amorphous In-Ga-Zn oxide (In:Ga:Zn = 5:1:3), In atom (bonded to 5 O; to 6 O without the defect; 2.47 Å from the defect) at an O vacancy (charge +2; the missing O was bonded to 3 In and 1 Zn; nearest metals Zn at 2.1 Å, In at 2.5 Å, In at 2.8 Å, In at 2.9 Å and Zn at 3.2 Å)
functional: HSE06 on r2SCAN geometries
remark: such values missed their lab check, which had only other elements; a learned potential made the glass; includes a lasting rearrangement of the glass
quadrupole coupling C_Q of ¹¹⁵In: 227 MHz

amorphous phase of In-Ga-Zn-O with 1:1:2 cation stoichiometry, In atom (bonded to 6 O; 3.77 Å from the defect) at interstitial H (charge +1; as a hydroxyl; nearest metals Ga at 2.3 Å, Zn at 2.4 Å, Ga at 2.7 Å, Zn at 2.9 Å and Ga at 3.6 Å)
functional: HSE06 on r2SCAN geometries
remark: such values missed their lab check, which had only other elements; a learned potential made the glass
quadrupole coupling C_Q of ¹¹⁵In: -175 MHz

amorphous phase of In-Ga-Zn-O with 4:1:1 cation stoichiometry, In atom (bonded to 5 O; 2.52 Å from the defect) at interstitial H (charge -1; as a hydroxyl; nearest metals Zn at 2.3 Å, Ga at 2.5 Å, In at 2.5 Å, Zn at 2.7 Å and Ga at 2.8 Å)
functional: r2SCAN
remark: such values missed their lab check, which had only other elements; a learned potential made the glass; it may ionize in a larger cell; metals trap two of the electrons, and in HSE06 such forms are almost never as stable as charge +1
quadrupole coupling C_Q of ¹¹⁵In: -188 MHz
field-gradient asymmetry η: 0.48

amorphous In-Zn oxide (In:Zn = 1:3), In atom (bonded to 6 O; 3.18 Å from the defect) at an O vacancy holding one H (charge -1; as H on metal; the missing O was bonded to 1 In and 3 Zn; nearest metals Zn at 1.5 Å, Zn at 1.7 Å, Zn at 1.8 Å, Zn at 2.6 Å and Zn at 2.9 Å)
functional: HSE06 on r2SCAN geometries
remark: such values missed their lab check, which had only other elements; a learned potential made the glass; metals trap two of the electrons, and in HSE06 such forms are almost never as stable as charge +1
quadrupole coupling C_Q of ¹¹⁵In: -127 MHz

a-InGaO (In:Ga = 2:1), In atom (bonded to 6 O and 1 H; to 7 O without the defect; 1.93 Å from the defect) at interstitial H (charge -1; as H on metal; nearest metals In at 1.9 Å, In at 1.9 Å, Ga at 2.5 Å, Ga at 2.6 Å and In at 3.2 Å)
functional: r2SCAN
remark: such values missed their lab check, which had only other elements; a learned potential made the glass; usually not the lowest form at this charge; includes a lasting rearrangement of the glass
quadrupole coupling C_Q of ¹¹⁵In: -190 MHz
field-gradient asymmetry η: 0.28

amorphous phase of In-Ga-Zn-O with 1:4:1 cation stoichiometry, In atom (bonded to 5 O at 2.08 to 2.22 Å), quenched structure 2, no defects
functional: HSE06 on r2SCAN geometries
remark: such values missed their lab check, which had only other elements; a learned potential made the glass
quadrupole coupling C_Q of ¹¹⁵In: -214 MHz

a-InGaO (In:Ga = 3:1), In atom (bonded to 6 O; 2.62 Å from the defect) at an O vacancy holding two H (charge +2; as one H on metal and a hydroxyl; the missing O was bonded to 2 In and 2 Ga; nearest metals Ga at 2.0 Å, In at 2.2 Å, Ga at 2.2 Å, In at 2.7 Å and Ga at 3.4 Å)
functional: r2SCAN
remark: such values missed their lab check, which had only other elements; a learned potential made the glass
quadrupole coupling C_Q of ¹¹⁵In: 189 MHz
field-gradient asymmetry η: 0.79

amorphous phase of In-Ga-Zn-O with 2:1:1 cation stoichiometry, In atom (bonded to 6 O; to 5 O without the defect; 3.16 Å from the defect) at interstitial H (charge -1; as H on metal; nearest metals In at 1.8 Å, Ga at 2.4 Å, In at 2.6 Å, In at 3.2 Å and Zn at 3.4 Å)
functional: LAK on r2SCAN geometries
remark: such values missed their lab check, which had only other elements; a learned potential made the glass; usually not the lowest form at this charge; includes a lasting rearrangement of the glass
quadrupole coupling C_Q of ¹¹⁵In: -143 MHz

amorphous InGaZnO4, In atom (bonded to 6 O at 2.12 to 2.34 Å), defect-free, quenched sample 8
functional: r2SCAN
remark: such values missed their lab check, which had only other elements; a learned potential made the glass
quadrupole coupling C_Q of ¹¹⁵In: 140 MHz
field-gradient asymmetry η: 0.26

amorphous In-Ga oxide (In:Ga = 1:2), In atom (bonded to 5 O; 3.88 Å from the defect) at an O vacancy holding one H (charge +1; as H on metal; the missing O was bonded to 4 Ga; nearest metals Ga at 1.8 Å, Ga at 2.0 Å, Ga at 2.2 Å, Ga at 2.2 Å and Ga at 3.3 Å)
functional: r2SCAN
remark: such values missed their lab check, which had only other elements; a learned potential made the glass
quadrupole coupling C_Q of ¹¹⁵In: -245 MHz
field-gradient asymmetry η: 0.38

a-InZnO (In:Zn = 1:1), In atom (bonded to 5 O at 2.09 to 2.19 Å), quenched structure 3, no defects
functional: LAK on r2SCAN geometries
remark: such values missed their lab check, which had only other elements; a learned potential made the glass; the sign means little, as η is near 1
quadrupole coupling C_Q of ¹¹⁵In: 140 MHz

amorphous phase of In-Ga-Zn-O with 10:1:1 cation stoichiometry, In atom (neighbours O at 2.06, 2.15, 2.20 and 2.23 Å; H at 1.93 Å; nearest metal Zn at 2.95 Å; 1.87 Å from the defect) at an O vacancy holding two H (charge +2; as one H on metal and a hydroxyl; the missing O was bonded to 3 In and 1 Zn; nearest metals In at 1.9 Å, In at 2.3 Å, Zn at 2.6 Å, In at 2.8 Å and In at 3.4 Å)
functional: LAK on r2SCAN geometries
remark: such values missed their lab check, which had only other elements; a learned potential made the glass
quadrupole coupling C_Q of ¹¹⁵In: 286 MHz
field-gradient asymmetry η: 0.45

amorphous In-Ga-Zn oxide (In:Ga:Zn = 3:1:1), In atom (bonded to 6 O; 3.75 Å from the defect) at an O vacancy holding one H (charge -1; as H on metal; the missing O was bonded to 2 In and 2 Zn; nearest metals Zn at 2.0 Å, In at 2.3 Å, In at 2.4 Å, Ga at 2.5 Å and Zn at 2.6 Å)
functional: LAK on r2SCAN geometries
remark: such values missed their lab check, which had only other elements; a learned potential made the glass; it may ionize in a larger cell; metals trap two of the electrons, and in HSE06 such forms are almost never as stable as charge +1
quadrupole coupling C_Q of ¹¹⁵In: -189 MHz

amorphous phase of In-Ga-Zn-O with 1:2:1 cation stoichiometry, In atom (bonded to 5 O; 3.90 Å from the defect) at an O vacancy holding one H (charge +1; as H on metal; the missing O was bonded to 3 In and 1 Ga; nearest metals In at 1.9 Å, In at 2.5 Å, In at 2.6 Å, Ga at 2.7 Å and Zn at 3.0 Å)
functional: HSE06 on r2SCAN geometries
remark: such values missed their lab check, which had only other elements; a learned potential made the glass; includes a lasting rearrangement of the glass
quadrupole coupling C_Q of ¹¹⁵In: -225 MHz

In2O3 in the amorphous state, In atom (with a share of the trapped electrons; neighbours O at 2.18, 2.25, 2.25 and 2.26 Å; nearest metal In at 3.08 Å; 1.91 Å from the defect) at an O vacancy holding one H (charge -1; as H on metal; the missing O was bonded to 3 In; nearest metals In at 1.8 Å, In at 1.9 Å, In at 2.2 Å, In at 3.5 Å and In at 3.5 Å)
functional: LAK on r2SCAN geometries
remark: such values missed their lab check, which had only other elements; a learned potential made the glass; it may ionize in a larger cell; metals trap two of the electrons, and in HSE06 such forms are almost never as stable as charge +1; the sign means little, as η is near 1
quadrupole coupling C_Q of ¹¹⁵In: 216 MHz
field-gradient asymmetry η: 0.98

amorphous In-Ga-Zn oxide (In:Ga:Zn = 1:3:6), In atom (bonded to 6 O at 2.13 to 2.30 Å), defect-free, quenched sample 4
functional: r2SCAN with semicore states
remark: such values missed their lab check, which had only other elements; a learned potential made the glass
quadrupole coupling C_Q of ¹¹⁵In: 189 MHz

amorphous phase of In-Ga-Zn-O with 3:1:2 cation stoichiometry, In atom (bonded to 6 O at 2.06 to 2.58 Å), quenched structure 7, no defects
functional: LAK on r2SCAN geometries
remark: such values missed their lab check, which had only other elements; a learned potential made the glass; the sign means little, as η is near 1
quadrupole coupling C_Q of ¹¹⁵In: 291 MHz

amorphous phase of In-Ga-Zn-O with 2:1:2 cation stoichiometry, In atom (bonded to 6 O; 3.37 Å from the defect) at an O vacancy holding one H (charge +1; as H on metal; the missing O was bonded to 1 In and 2 Ga; nearest metals Ga at 2.1 Å, Ga at 2.4 Å, In at 2.7 Å, Zn at 3.2 Å and Zn at 3.2 Å)
functional: LAK on r2SCAN geometries
remark: such values missed their lab check, which had only other elements; a learned potential made the glass
quadrupole coupling C_Q of ¹¹⁵In: -220 MHz

amorphous phase of In-Ga-Zn-O with 4:2:3 cation stoichiometry, In atom (bonded to 6 O at 2.12 to 2.43 Å), quenched structure 6, no defects
functional: r2SCAN with semicore states
remark: such values missed their lab check, which had only other elements; a learned potential made the glass; the sign means little, as η is near 1
quadrupole coupling C_Q of ¹¹⁵In: -160 MHz

amorphous In-Ga oxide (In:Ga = 1:1), In atom (bonded to 5 O and 1 H; to 6 O without the defect; 1.92 Å from the defect) at an O vacancy holding one H (charge +1; as H on metal; the missing O was bonded to 1 In and 3 Ga; nearest metals Ga at 1.8 Å, In at 2.0 Å, Ga at 2.5 Å, Ga at 2.7 Å and Ga at 3.0 Å)
functional: r2SCAN
remark: such values missed their lab check, which had only other elements; a learned potential made the glass
quadrupole coupling C_Q of ¹¹⁵In: -255 MHz
field-gradient asymmetry η: 0.41

amorphous phase of In-Ga-Zn-O with 2:3:1 cation stoichiometry, In atom (bonded to 6 O; 2.75 Å from the defect) at interstitial H (charge +1; as a hydroxyl; nearest metals In at 2.7 Å, In at 2.8 Å, In at 2.9 Å, In at 2.9 Å and In at 3.0 Å)
functional: LAK on r2SCAN geometries
remark: such values missed their lab check, which had only other elements; a learned potential made the glass; the sign means little, as η is near 1
quadrupole coupling C_Q of ¹¹⁵In: -283 MHz

a-InZnO (In:Zn = 2:1), In atom (neighbours O at 2.01, 2.06, 2.12, 2.25 and 2.29 Å; nearest metal Zn at 3.02 Å; 2.56 Å from the defect) at interstitial H (charge +1; as a hydroxyl; nearest metals Zn at 2.3 Å, In at 2.6 Å, In at 2.7 Å, In at 2.8 Å and In at 2.8 Å)
functional: HSE06 on r2SCAN geometries
remark: such values missed their lab check, which had only other elements; a learned potential made the glass
quadrupole coupling C_Q of ¹¹⁵In: -306 MHz
field-gradient asymmetry η: 0.32